Computed values

Compound & Symmetry & Theory & Mean Bader charge (Hf) [e] & Mean Bader charge (Ta) [e] & Mean Bader charge (Fe) [e] \\
\hline
HfTaFe2 & Fm-3m & r²SCAN & 1.36 & 0.64 & -1.00 \\